First-principles data

Experiment gives Al2SiO5 (sillimanite, Pnma) a formation enthalpy of -2587.8 kJ/mol (298 K).
Task: estimate the r²SCAN result for Al2SiO5 (Cmcm).
Answer: E_form -3.10 eV/atom

Task: estimate the GGA-PBEsol result for the (11-20) surface plane of MgLa2SiO6 (R-3).
Answer: γ_surf 1.21 J/m²

Q: What does r²SCAN give for ScGeO (P4/nmm)?
A: The magnetization M is 0.00 Bohr magnetons per atom.

Q: What does GGA-PBEsol give for the (201) surface plane of Ag9Ba (C2/m)?
A: The work function φ is 3.12 eV.

Task: estimate the r²SCAN, from the optical spectrum result for IrRh2 (P63/mmc).
Answer: Drude plasma frequency 7.83 eV

Task: estimate the r²SCAN+rVV10 result for the (110) surface plane of PdRb6Ge4Cl24 (C2/m) (remark: perhaps lowered by a distortion).
Answer: γ_surf 0.17 J/m²

Q: What does r²SCAN+rVV10 give for AlIn3GeSiAs4 (Cm)?
A: The magnetization M is 0.00 Bohr magnetons per atom.

Q: What does r²SCAN give for Ti3MgN4 (Pm-3m)?
A: The minimum ħω_p over polarizations is 5.62 eV, the ωp,mid/ωp,max (principal values) is 1, the total solar absorptance of a smooth, flat surface is 48 %, the visible light transmittance of a film 10 nm thick is 70 %, the −ε1/ε2 at 633 nm is 0.00 and the reflectivity at 633 nm is 10 %.